Computed values

r2SCAN+rVV10 gives Ti3N2O3 (space group Cmcm) a calculated minimum direct energy gap of 1.995 eV.
PBEsol gives CdMgSSe (space group P3m1) (+1.5% biaxial strain in the (11-20) plane) a calculated band gap of 1.14 eV.
PBEsol predicts that WMo2 (space group P-3m1) (+2.4% uniaxial strain along [0001]) has a cell parameter a of 4.403 Å, a c-axis lattice parameter of 2.785 Å, a crystallographic density Dx of 13.34 g cm⁻³, a mean nearest-neighbour (NN) spacing of 2.705 Å, a minimum first-shell distance around W of 2.708 Å and a distance from W to its farthest first-shell neighbor of 2.785 Å.
GW (G₀W₀@PBE) predicts that strontium lanthanum gallate (space group I4mm) has a calculated band gap of 5.22 eV.
r2SCAN gives TiWC (space group P3m1) a mean density of states in a window of roughly ±0.2 eV centred on EF of 0.243 states/eV per atom and an average electron speed at the Fermi level of 2.373 10⁵ m/s.
SevenNet-0 (machine-learned potential) gives SrCaTi2O6 (space group P4/mmm) a stiffness matrix element C44 of 91.05 GPa, a Poisson's ratio (Hill) of 0.262, a longitudinal sound speed in the polycrystalline material of 8.255 km/s, an isotropic aggregate VS of 4.687 km/s and a θD from the mean sound velocity of 677.3 K.
GW (G₀W₀@PBEsol) predicts that YScSi2O7 (space group C2) has a calculated band gap of 7.46 eV.
RPBE gives Mg2SiGeO6 (space group R3) (remark: doubtful: it includes the strain energy of another functional's geometry) a formation energy per atom of -2.13 eV per atom.